First-principles data

rev-vdW-DF2//r²SCAN+rVV10 gives the reaction CH3* + H* → CH4(g) (recombinative desorption) at two top atoms that surface each other across a trough (Si-CH3 and Si-H) on otherwise H-covered Si(110) (1.25 nm² cell) (remark: r2SCAN+rVV10 missed its lab check on barriers) an activation energy from the start of the reaction path of 2.77 eV and a backward barrier from the adsorbed products of 0.88 eV.

r²SCAN+rVV10 gives the reaction tBuCOOH → C5H10O2(CH3)* (in which the surface's Si-C bond parts, with what it took from the surface in brackets; tBuCOOH = pivalic acid) on methyl-terminated amorphous SiO2 with residual OH (2.8 Si-CH3 and 1.4 OH per nm²), a model of SiOCH (1.45 nm² cell) (remark: this method missed its lab check on barriers; one patch of a glass that a learned potential made; the slab may have a lower form) a surface reaction barrier starting from the adsorbed state of 3.23 eV and a transition-state level, with the zero of energy at the separated reactants of 2.32 eV.